Simulation summary

rhombohedral Na3Sc3UTe8 [R-3m, rhombohedral] | r2SCAN+rVV10 | Sc 3d electron count per atom (filled states): 1.7 | U 6d electron count per atom (filled states): 2.5 | U 5f electron count per atom (filled states): 2.9 | centre of gravity of the occupied U 5f states with respect to the top of the valence band: -0.77 eV | Te 5s electron count per atom (filled states): 1.8 | centre of gravity of the occupied Te 5s states with respect to the top of the valence band: -10.75 eV
hexagonal YNbB4 [P6/mmm, hexagonal] | r²SCAN | CIELAB lightness L*: 77 | CIELAB a*: 1 | color parameter b*: 3 | chroma in the CIE L*a*b* colour space: 3